* β-Li3TaO4 in C2/c, holes: r2SCAN+SOC highest power factor over relaxation time (300 K) 15 ×10¹⁰ W/(m K² s), highest power factor over relaxation time (600 K) 22 ×10¹⁰ W/(m K² s), highest power factor over relaxation time (900 K) 23 ×10¹⁰ W/(m K² s)
* Cu2CdGeTeS3 in Cm: r2SCAN meta-GGA rms displacement along one axis at 0 K (Cu) 0.054 Å, rms displacement along one axis at 0 K (Cd) 0.046 Å, rms displacement along one axis at 0 K (Ge) 0.041 Å, rms displacement along one axis at 0 K (Te) 0.039 Å, rms displacement along one axis at 0 K (S) 0.051 Å
* Y(HCO2)3 in R3m: r2SCAN meta-GGA rms displacement at 298 K (Y, c) 0.072 Å, rms displacement at 298 K (Y, perpendicular to c) 0.074 Å, rms displacement at 298 K (H, c) 0.114 Å, rms displacement at 298 K (H, perpendicular to c) 0.226 Å, rms displacement at 298 K (C, c) 0.084 Å, rms displacement at 298 K (C, perpendicular to c) 0.107 Å
* CrMnNi4Sn2 in R-3m: r2SCAN+SOC magnetic anisotropy field 0.15 T